First-principles data

Within hybrid DFT (HSE06), HfTiNi$_2$Si$_2$ (R3m, No. 160) (-1.5% biaxial strain in the (0001) plane) is found to have a calculated electronic band gap of 0.92 eV. Within GAM, Yb$_3$InC (Pm$\bar{3}$m, No. 221) (-0.5% uniaxial strain along [111]) is found to have a density of states within about 0.2 eV of the Fermi energy of 1.481 states/eV per atom, an energy relative to the unstrained structure of 0.167 meV atom⁻¹ and a uniaxial stress (tension positive) of -0.262 GPa. Within DFT (r2SCAN), WMoRuCo$_5$ (C2, No. 5) (-1.6% uniaxial strain along [010]) is found to have a maximum distance from Ru to its first-shell neighbors of 2.622 Å and a mean lateral strain ε$_{lat}$ of 0.426 %. Li2BeSnSe4 (I-4) was studied in GLLB-SC, where its directional harmonic mean hole mass ⟨1/m$_h$*⟩⁻¹ equals 0.638 m_0. Within DFT (LDA), TlFeH$_6$ (R$\bar{3}$, No. 148) (remark: not the ground state) is found to have a density of states within about 0.2 eV of the Fermi energy of 0.847 states/eV per atom, a spin polarization near the Fermi level of -85.45 % and a maximum atom-resolved spin moment of 1.720 μ_B. Within DFT (PBEsol), RbK3Ga4H4 (Pm) is found to have a ΔE$_f$ of -0.19 eV per atom. Ga2SeSTe (Cc) (+1.5% shear strain between [010] and [001]) was studied in B1WC, where its calculated direct gap E$_g$,dir equals 2.824 eV and its median photon energy hν for optical transitions equals 5.963 eV. Within DFT (r2SCAN), CoPdZrSi$_2$ (F222, No. 22) is found to have a ΔE$_f$ of -0.74 eV per atom.